octalithium stannate (Li8SnO6) [R-3] was studied in SevenNet-l3i5+D3(BJ) (machine-learned potential), where its ΔEf equals -2.00 eV atom⁻¹.
MnCo4 [R-3m] was studied in PBEsol (remark: doubtful), where its ΔEf equals 0.04 eV atom⁻¹.